Crystal, Symmetry, System, Method, Remark, ⟨d(H–La)⟩ over 2 La neighbors of the defect H [angstrom], ⟨d(Si–O)⟩ over 2 O neighbors of the defect Si [angstrom]
hexagonal lanthanum oxide, P3̄m1, "Hᵢ-Si_La associate, defect charge -2, C1 point symmetry", RPBE at r2SCAN's lattice, the structure may be metastable in r2SCAN, 2.476, 1.736